Task: estimate the DFT (PBEsol) result for the Σ17 (334)[1-10] symmetric tilt grain boundary in rock-salt TiN (remark: not checked against measurements).
Answer: grain boundary energy 2.331 J m-2

Task: estimate the HSE06 (relaxed in HSE06) result for O vacancy in amorphous In–Ga–O with a cation ratio In:Ga of 1:5 (E<sub>F</sub> − E<sub>CBM</sub> = 0, Δμ = 0 with respect to ½O<sub>2</sub>) (remark: a learned potential made the glass; not checked against measurements).
Answer: standard deviation of the formation energy over sites, charge state +2 0.79 eV and standard deviation of the formation energy over sites, charge state 0 0.34 eV

Task: estimate the DFT (r2SCAN) result for an O atom (bonded to 1 In, 1 Ga and 1 Zn; 3.67 Å from the defect) at interstitial H (charge +1; as a hydroxyl; nearest metals Zn at 2.4 Å, In at 2.5 Å, Zn at 2.6 Å, Ga at 3.3 Å and Ga at 3.7 Å) in low-density non-crystalline InGaZnO<sub>4</sub> (mass density 4.75 g/cm³) (remark: such values missed their lab check; a learned potential made the glass).
Answer: C_Q (e²qQ/h) of ¹⁷O 5.39 MHz and quadrupole asymmetry parameter η 0.21

Task: estimate the PBEsol on rescaled r²SCAN geometries result for brittle cleavage on a (10-10) plane containing an interstitial hydrogen layer in hexagonal AlN (space group P6<sub>3</sub>mc) (B4 structure, planar density of hydrogen atoms 3.24/nm², equivalent to 1 in 2 primitive cells of the plane, zero net cell charge, atomic layers 1.79 Å apart at the cleavage plane, each half ending in Al and N) (remark: not checked against measurements).
Answer: change in rigid work of separation per H atom relative to the pure crystal -0.99 eV, ideal cleavage strength (rigid separation, estimated at the opening where the r2SCAN stress peaks) 39.5 GPa and peak traction change Δσ<sub>max</sub>/σ<sub>max</sub>,0 relative to the pure crystal (estimated at the r²SCAN peak opening) -6.3 %